DFT results

DD-PBE0 on HSE06 geometries gives niobium incorporated on the hafnium sublattice adjacent to strontium incorporated on the hafnium sublattice in monoclinic hafnium(IV) oxide (space group P2$_{1}$/c, no. 14) (charge 0, spin 1/2, about C1 symmetry, nucleus: O with 2 Hf at 2.03 to 2.09 Å, 1 O at 2.08 Å and 1 Sr at 2.37 Å, with the most spin) (remark: this charge is never the stable one) an isotropic ¹⁷O hyperfine constant A$_{iso}$ of -51.6 MHz, an electron–nuclear dipolar coupling constant T for ¹⁷O (A∥ = A$_{iso}$ + 2T) of -88.0 MHz, a ¹⁷O NQCC of -8.71 MHz and a site spin magnetisation (Voronoi-cell integration) of 0.538 electrons.